Simulation summary

Ba2 F2 Hg1 Te2 (space group P-4m2) / GGA-PBEsol (remark: doubtful) / one-third of the trace of the high-frequency dielectric tensor 6.581 / long-wavelength refractive index n_∞ averaged over polarisation directions 2.565
Au1 Ba1 P1 Sr1 (space group F-43m) / GGA-PBEsol (remark: doubtful) / one-third of the trace of the high-frequency dielectric tensor 20.44 / long-wavelength refractive index n_∞ averaged over polarisation directions 4.521
SrScTe3 (space group C2/m) / GGA-PBEsol (remark: doubtful) / one-third of the trace of the high-frequency dielectric tensor 10.29 / long-wavelength refractive index n_∞ averaged over polarisation directions 3.208
Sr2SeS5 (space group P1) / r²SCAN (remark: doubtful) / one-third of the trace of the high-frequency dielectric tensor 5.348 / long-wavelength refractive index n_∞ averaged over polarisation directions 2.313
Ca1 La2 O6 Sn1 (space group R3) / EV93 / one-third of the trace of the high-frequency dielectric tensor 4.283 / long-wavelength refractive index n_∞ averaged over polarisation directions 2.070 / double refraction (n_e − n_o) -0.085
O2 Pb1 Sr1 (space group Pmmn) / r²SCAN / one-third of the trace of the high-frequency dielectric tensor 4.485 / long-wavelength refractive index n_∞ averaged over polarisation directions 2.118
ordered Cs0.75Rb1.25Te (space group Pm) / GGA-PBEsol / one-third of the trace of the high-frequency dielectric tensor 4.176 / long-wavelength refractive index n_∞ averaged over polarisation directions 2.044
C4 Ca1 Mg1 (space group Cmmm) / LDA / one-third of the trace of the high-frequency dielectric tensor 3.919 / long-wavelength refractive index n_∞ averaged over polarisation directions 1.980
Al1 Cl5 Cs2 (space group I4mm) / HLE16 / one-third of the trace of the high-frequency dielectric tensor 2.092 / long-wavelength refractive index n_∞ averaged over polarisation directions 1.446 / double refraction (n_e − n_o) -0.022
ScAlB2N4 (space group Pm) / r²SCAN / one-third of the trace of the high-frequency dielectric tensor 5.630 / long-wavelength refractive index n_∞ averaged over polarisation directions 2.373
Hf2 N2 Te1 (space group Immm) / GGA-PBEsol (remark: doubtful) / one-third of the trace of the high-frequency dielectric tensor 9.804 / long-wavelength refractive index n_∞ averaged over polarisation directions 3.131
Mg2 S1 Se3 Zn2 (space group Pc) / r²SCAN / one-third of the trace of the high-frequency dielectric tensor 4.982 / long-wavelength refractive index n_∞ averaged over polarisation directions 2.232
Cd2SiS4 (space group I-42m) / r2SCAN+D4 / one-third of the trace of the high-frequency dielectric tensor 4.852 / long-wavelength refractive index n_∞ averaged over polarisation directions 2.203 / double refraction (n_e − n_o) -0.012
SrMoO4 (space group R-3m), on the lattice of SrUO4 / r²SCAN (remark: doubtful) / one-third of the trace of the high-frequency dielectric tensor 12.93 / long-wavelength refractive index n_∞ averaged over polarisation directions 3.596; vs experimental value: unstrained SrMoO4 (scheelite, I41/a): refractive index = 1.94 (single crystal)
Hf2SnPbO8 (space group C2) / GGA-PBEsol / one-third of the trace of the high-frequency dielectric tensor 5.858 / long-wavelength refractive index n_∞ averaged over polarisation directions 2.420
O3 Pt1 Sr1 (space group Cmcm) / GGA-PBEsol (remark: doubtful) / one-third of the trace of the high-frequency dielectric tensor 7.423 / long-wavelength refractive index n_∞ averaged over polarisation directions 2.724
MgBe3Te4 (space group P-43m) / GGA-PBEsol / one-third of the trace of the high-frequency dielectric tensor 7.080 / long-wavelength refractive index n_∞ averaged over polarisation directions 2.661 / double refraction (n_e − n_o) 0.000
As1 Cs1 Zn1 (space group C2/m) / GGA-PBEsol (remark: doubtful) / one-third of the trace of the high-frequency dielectric tensor 7.574 / long-wavelength refractive index n_∞ averaged over polarisation directions 2.752
Au1 La1 O1 S2 (space group P21) / GGA-PBEsol (remark: doubtful) / one-third of the trace of the high-frequency dielectric tensor 7.264 / long-wavelength refractive index n_∞ averaged over polarisation directions 2.695
RbH2SeI (space group Pmma) / r2SCAN+D3(BJ)-ATM / one-third of the trace of the high-frequency dielectric tensor 2.820 / long-wavelength refractive index n_∞ averaged over polarisation directions 1.679
Ge1 Mg2 O6 Si1 (space group C2/m) / GGA-PBEsol / one-third of the trace of the high-frequency dielectric tensor 3.654 / lattice thermal conductivity at room temperature, averaged over x, y and z 9.130 W/m-K / κ_l,avg (300 K, no isotope scattering) 9.236 W/m-K / long-wavelength refractive index n_∞ averaged over polarisation directions 1.911
Au1 Cs1 Rb1 Sb1 (space group P21/m), on the lattice of CsRbAgSb / GGA-PBEsol (remark: doubtful) / one-third of the trace of the high-frequency dielectric tensor 7.536 / long-wavelength refractive index n_∞ averaged over polarisation directions 2.745
GaTaO4 (gallium tantalate) (space group C2/m) / r²SCAN / one-third of the trace of the high-frequency dielectric tensor 3.948 / long-wavelength refractive index n_∞ averaged over polarisation directions 1.987
K2ZnO2 (space group I4/mmm) / EV93 / one-third of the trace of the high-frequency dielectric tensor 2.726 / long-wavelength refractive index n_∞ averaged over polarisation directions 1.651 / double refraction (n_e − n_o) 0.117